First-principles data

crystal & space group & system & method & calculated E_g^dir [eV] \\
\hline
CsSrCO3F & P-6m2 & +0.75% biaxial strain in the (11-20) plane & HSE06 & 6.027 \\